According to r2SCANh, triclinic Ca16Ge15O48N (space group P-1, no. 2) (remark: the magnetic order is undecided) has a largest atom-resolved magnetic moment of 0.30 μB and a μ0M of 0.01 T. At the r2SCAN level, GdGaGe (space group I41md) shows a largest atom-resolved magnetic moment of 7.14 μB, a μ0M of 0.00 T, a Fermi-level spin polarization magnitude of 0.00 % and an energy change from FM to the most stable non-FM ordering of -19 meV per magnetic atom. At the r2SCAN level, hexagonal Sc6CoTe2 (space group P-62m, no. 189) shows a largest atom-resolved magnetic moment of 1.12 μB, a μ0M of 0.00 T, a Fermi-level spin polarization magnitude of 0.00 % and an energy change from FM to the most stable non-FM ordering of -16 meV per magnetic atom. According to r2SCAN, CrTaO4 (space group I41md) (remark: the magnetic order is undecided) has a largest atom-resolved magnetic moment of 2.42 μB, a μ0M of 0.54 T and an energy change from FM to the most stable non-FM ordering of -3 meV per magnetic atom. According to r2SCAN, Ni2Ru (space group C2/m) has a largest atom-resolved magnetic moment of 0.61 μB, a μ0M of 0.43 T, a Fermi-level spin polarization magnitude of 31 % and an energy change from FM to the most stable non-FM ordering of 10 meV per magnetic atom. At the r2SCAN level, rhombohedral NiSc8Al7F48 (space group R-3, no. 148) (remark: the magnetic order is undecided) shows a largest atom-resolved magnetic moment of 2.22 μB, a μ0M of 0.04 T and an energy change from FM to the most stable non-FM ordering of 0.0 meV per magnetic atom. At the r2SCAN level, Sn7MoO16 (space group P-1) (remark: the magnetic order is undecided) shows a largest atom-resolved magnetic moment of 1.10 μB, a μ0M of 0.09 T, a Fermi-level spin polarization magnitude of 74 % and an energy change from FM to the most stable non-FM ordering of 0.0 meV per magnetic atom. At the r2SCAN+U level, triclinic MgGe4V2O12 (space group P1, no. 1) shows a largest atom-resolved magnetic moment of 1.51 μB, a μ0M of 0.00 T and an energy change from FM to the most stable non-FM ordering of -1 meV per magnetic atom.